Calculations on tetragonal Ba2Zn5Si3 (P4mm) with DFT (r2SCAN) yield an electronic DOS at the Fermi energy of 0.26 per eV per atom. With DFT (r2SCAN), we obtain for AgAu3Ga (P21/m) an electronic DOS at the Fermi energy of 0.31 per eV per atom. Calculations on tetragonal CaPdCuGe2 (I-4m2) with DFT (r2SCAN) yield an electronic DOS at the Fermi energy of 0.43 per eV per atom. With r²SCAN+U, we obtain for CrRhTaO6 (P42nm) an electronic DOS at the Fermi energy of 0.087 per eV per atom. Calculations on monoclinic Sr2Ca3Sn4 (P21/c) with DFT (r2SCAN) yield an electronic DOS at the Fermi energy of 0.78 per eV per atom. With DFT (r2SCAN), we obtain for hexagonal Y3Mg3PdGe2 (P-62m) an electronic DOS at the Fermi energy of 0.28 per eV per atom. Calculations on Sc2NbCo5B2 (P4/mbm) with DFT (r2SCAN) yield an electronic DOS at the Fermi energy of 0.33 per eV per atom. With DFT (r2SCAN), we obtain for Co8Si (I4/mmm) an electronic DOS at the Fermi energy of 0.65 per eV per atom.